Simulation summary

[r2SCAN+U+rVV10] RbNpVCl6 (P-31c, No. 163): conduction-band density-of-states effective mass = 19 m_e, effective density of states at the conduction band edge at room temperature = 2.1e+21 per cm³, ΔE to next CB (same spin) = 0.00 eV, valence band DOS mass = 21 m_e, effective density of states at the valence band edge at room temperature = 2.4e+21 per cm³, valence-band separation Ev1 − Ev2 within the VBM spin channel = 0.00 eV
[r²SCAN] Cu3Ta7O19 (P6_3/m, No. 176): conduction-band density-of-states effective mass = 1.8 m_e, effective density of states at the conduction band edge at room temperature = 6.1e+19 per cm³, energy separation between the two lowest conduction bands = 0.23 eV, hole effective mass = 3.9 m_e, valence band DOS mass = 4.7 m_e, effective density of states at the valence band edge at room temperature = 2.5e+20 per cm³
[r²SCAN] Bi6ZnO8(SO4)2 (C2): conduction-band density-of-states effective mass = 0.96 m_e, effective density of states at the conduction band edge at room temperature = 2.4e+19 per cm³, energy separation between the two lowest conduction bands = 0.39 eV, hole effective mass = 3.6 m_e, valence band DOS mass = 5.5 m_e, effective density of states at the valence band edge at room temperature = 3.3e+20 per cm³
[r²SCAN] double perovskite LiLa2OsO6: conduction-band density-of-states effective mass = 3.2 m_e, effective density of states at the conduction band edge at room temperature = 1.4e+20 per cm³, ΔE to next CB (same spin) = 0.12 eV, hole effective mass = 3.4 m_e, valence band DOS mass = 3.9 m_e, effective density of states at the valence band edge at room temperature = 1.9e+20 per cm³
[r²SCAN] K3Ca2BiO6 (C2/m): conduction-band density-of-states effective mass = 0.61 m_e, effective density of states at the conduction band edge at room temperature = 1.2e+19 per cm³, energy separation between the two lowest conduction bands = 3.85 eV, hole effective mass = 4.9 m_e, valence band DOS mass = 9.4 m_e, effective density of states at the valence band edge at room temperature = 7.2e+20 per cm³
[r2SCAN+rVV10] KHfSe2F (P2_1/m, No. 11): conduction-band density-of-states effective mass = 2.7 m_e, effective density of states at the conduction band edge at room temperature = 1.1e+20 per cm³, energy separation between the two lowest conduction bands = 0.37 eV, hole effective mass = 0.43 m_e, valence band DOS mass = 1.8 m_e, effective density of states at the valence band edge at room temperature = 6e+19 per cm³
[r2SCAN+rVV10] C14H11Cl2NO (Cc, No. 9): conduction-band density-of-states effective mass = 7.5 m_e, effective density of states at the conduction band edge at room temperature = 5.1e+20 per cm³, energy separation between the two lowest conduction bands = 0.00 eV, hole effective mass = 2.8 m_e, valence band DOS mass = 3.3 m_e, effective density of states at the valence band edge at room temperature = 1.5e+20 per cm³
[r2SCAN+rVV10] CsAgHfCl6 (P-31c): conduction-band density-of-states effective mass = 4.6 m_e, effective density of states at the conduction band edge at room temperature = 2.5e+20 per cm³, energy separation between the two lowest conduction bands = 0.00 eV, hole effective mass = 21 m_e, valence band DOS mass = 18 m_e, effective density of states at the valence band edge at room temperature = 1.9e+21 per cm³
[r2SCAN+rVV10] C15H18O7 (P2_1, No. 4): conduction-band density-of-states effective mass = 13 m_e, effective density of states at the conduction band edge at room temperature = 1.2e+21 per cm³, energy separation between the two lowest conduction bands = 0.00 eV, hole effective mass = 49 m_e, valence band DOS mass = 22 m_e, effective density of states at the valence band edge at room temperature = 2.6e+21 per cm³
[r2SCAN+rVV10] Ga2SiTe (I-42d, No. 122): conduction-band density-of-states effective mass = 0.90 m_e, effective density of states at the conduction band edge at room temperature = 2.1e+19 per cm³, energy separation between the two lowest conduction bands = 0.00 eV, hole effective mass = 0.32 m_e, valence band DOS mass = 0.83 m_e, effective density of states at the valence band edge at room temperature = 1.9e+19 per cm³
[r2SCAN+rVV10] C8H12O4 (P-1, No. 2): conduction-band density-of-states effective mass = 8.1 m_e, effective density of states at the conduction band edge at room temperature = 5.7e+20 per cm³, energy separation between the two lowest conduction bands = 0.48 eV, hole effective mass = 2.9 m_e, valence band DOS mass = 5.3 m_e, effective density of states at the valence band edge at room temperature = 3.1e+20 per cm³
[r²SCAN] LiTl2AlCl6 (Fm-3m): conduction-band density-of-states effective mass = 0.92 m_e, effective density of states at the conduction band edge at room temperature = 2.2e+19 per cm³, energy separation between the two lowest conduction bands = 0.85 eV, hole effective mass = 1.5 m_e, valence band DOS mass = 5.7 m_e, effective density of states at the valence band edge at room temperature = 3.5e+20 per cm³